m-HfO2, nitrogen interstitial, total spin moment of 0 μB in the +1 charge state and 1 μB in the 0 charge state, with a metastable structure in the 0 charge state by r2SCAN (remark: the host also self-traps holes; such energies were too low in their lab check) -> vertical emission energy for recombination of a valence band hole with the defect in charge state 0 0.35 eV
β-Si3N4 (P6_3/m, #176), phosphorus atom occupying a nitrogen lattice site, nitrogen site having 3 silicon neighbours, mean distance 1.73 Å, excess of spin-up over spin-down worth 0 μB at charge +2 and 1 μB at charge +1 by DD-r2SCAN (remark: one charge is never the lowest (negative U); such values missed their lab check) -> vertical transition energy for radiative electron capture, initial charge state +2 2.71 eV, vertical excitation energy from the defect level to the CBM, initial charge state +1 6.64 eV, vertical emission energy for recombination of a valence band hole with the defect in charge state +1 0.32 eV, vertical photoionization energy for hole emission from charge state +2 4.24 eV
α-quartz SiO2 (P3221), Mg on Si's site next to Sn on Si's site, net spin 2 μB at charge +2 and 1 μB at charge +1, in a metastable form at charge +1 by HSE06 (remark: it has rearranged away from the named sites; the same atoms are lower as another defect; such energies were too low in their lab check) -> vertical transition energy for radiative electron capture, initial charge state +2 6.04 eV, vertical photoionization energy for hole emission from charge state +2 1.78 eV
Si-I, complex formed by a nitrogen substitutional and a monovacancy, μ_tot(q = +1) = 0 μB, μ_tot(q = 0) = 1 μB by DD-r2SCAN (remark: such values missed their lab check) -> vertical transition energy for radiative electron capture, initial charge state +1 0.74 eV, vertical excitation energy from the defect level to the CBM, initial charge state 0 1.12 eV, vertical photoionization energy for hole emission from charge state +1 0.41 eV
β-Ga2O3 (C2/m), Te on O's site, on the O site with 3 Ga neighbours at a mean 1.91 Å, net spin 1 μB at charge +1 and 0 μB at charge 0 by HSE06 (remark: one charge is never the lowest (negative U); the host also self-traps holes; such energies were too low in their lab check) -> vertical emission energy for recombination of a valence band hole with the defect in charge state 0 1.13 eV, vertical photoionization energy for hole emission from charge state +1 3.15 eV
wurtzite GaN (P6_3mc, #186), complex formed by a lithium atom occupying a gallium lattice site and a hydrogen interstitial, μ_tot(q = +1) = 2 μB, μ_tot(q = 0) = 1 μB by DD-r2SCAN (remark: such values missed their lab check) -> vertical transition energy for radiative electron capture, initial charge state +1 2.60 eV, vertical photoionization energy for hole emission from charge state +1 1.09 eV
4H-SiC (P6_3mc, #186), tantalum interstitial, μ_tot(q = +2) = 1 μB, μ_tot(q = +1) = 0 μB by DD-r2SCAN (remark: such values missed their lab check) -> vertical transition energy for radiative electron capture, initial charge state +2 1.36 eV, vertical excitation energy from the defect level to the CBM, initial charge state +1 2.03 eV, vertical emission energy for recombination of a valence band hole with the defect in charge state +1 1.47 eV, vertical photoionization energy for hole emission from charge state +2 2.14 eV
monoclinic ZrO2, rhodium atom occupying a zirconium lattice site, μ_tot(q = 0) = 1 μB, μ_tot(q = -1) = 0 μB by r2SCAN (remark: such energies were too low in their lab check) -> vertical transition energy for radiative electron capture, initial charge state 0 2.05 eV, vertical excitation energy from the defect level to the CBM, initial charge state -1 3.51 eV
zinc-blende SiGe (F-43m), B on Ge's site next to a vacancy of Si, an ordered alloy, net spin 1 μB at charge 0 and 2 μB at charge -1 by HSE06 (remark: the spin is unsure; such energies were too low in their lab check) -> vertical transition energy for radiative electron capture, initial charge state 0 0.51 eV, vertical excitation energy from the defect level to the CBM, initial charge state -1 0.79 eV, vertical emission energy for recombination of a valence band hole with the defect in charge state -1 0.30 eV, vertical photoionization energy for hole emission from charge state 0 0.59 eV
alpha-Al2O3, selenium atom occupying an oxygen lattice site, μ_tot(q = +5) = 1 μB, μ_tot(q = +4) = 0 μB by DD-r2SCAN (remark: it has rearranged away from the named sites; an unsure charge correction; such values missed their lab check) -> vertical transition energy for radiative electron capture, initial charge state +5 6.70 eV, vertical excitation energy from the defect level to the CBM, initial charge state +4 9.48 eV, vertical emission energy for recombination of a valence band hole with the defect in charge state +4 0.67 eV, vertical photoionization energy for hole emission from charge state +5 3.45 eV